Simulation summary

[TASK] an O vacancy near the interface of amorphous Al2O3 on bixbyite In2O3(001), 4.1 Å into the amorphous Al2O3 from interface 2, at a site bonded to 3 Al (remark: one site in one model; one charge is only metastable; the same calculation in HSE06 missed its lab check): transition level above valence band of bixbyite In2O3 (+1/0) = 3.33 eV